{"compound": "Zr3SeCl7", "space_group": "P3m1", "method": "r2SCAN+rVV10", "largest sphere-integrated spin magnetic moment [Bohr magnetons]": 0.49}
{"compound": "AuIr5S8", "space_group": "F-43m", "method": "DFT (r2SCAN)", "total spin magnetic moment with spin-orbit coupling [μB per formula unit]": 1.73}
{"compound": "YMgCo", "space_group": "Cmcm, no. 63", "method": "DFT (r2SCAN)", "DOS at EF [per eV per atom]": 0.43}
{"compound": "NaCu2CmF8", "space_group": "I422, no. 97", "method": "DFT (r2SCAN)", "E_above_hull [meV/atom]": 0.0, "energy of cohesion [eV atom⁻¹]": 4.49, "ρ [g cm⁻³]": 5.91, "total magnetic moment [μB per formula unit]": 5, "spin-orbit-corrected formation energy per atom [eV atom⁻¹]": -2.841}